Calculated properties

[r²SCAN+rVV10] clean C54-TiSi2(001), bis(cyclopentadienyl)dimethylhafnium adsorbed, 1.57 nm² supercell (remark: a lower, reacted state exists; the slab has a lower form): change in surface dipole moment per simulation cell upon adsorption (positive when its positive end faces outward) = 0.91 e Å, work function change ΔΦ on adsorption = -1.05 eV, ΔE_ZPE of adsorption = 0.01 eV, entropy of adsorption in the harmonic approximation at 250 °C and 1 bar = -190 J/(mol K)
[HSE06 ΔSCF on r²SCAN+rVV10 geometries] AlN(0001) with 3/4 ML of F (1 ML = one per top-layer Al atom), surface Al atom (bonded to F and 3 N; 1.7 Å below the adsorbate-free surface's top heavy atom; one of 4 alike) beside reacted SiCl4 (split into Cl3Si (on F) and Cl (on Al)), 1.00 nm⁻² coverage (remark: its lab check passed, but had no case like this; the slab has an unscreened polarization field; the slab's own field lowers the top's lines by roughly 0.55 eV against the substrate's; its calibration, in a metal, may not carry over; other products may be lower): Al 2p3/2 BE (vs. E_vac of the adsorbate-free surface, one-point calibration to experiment) = 79.73 eV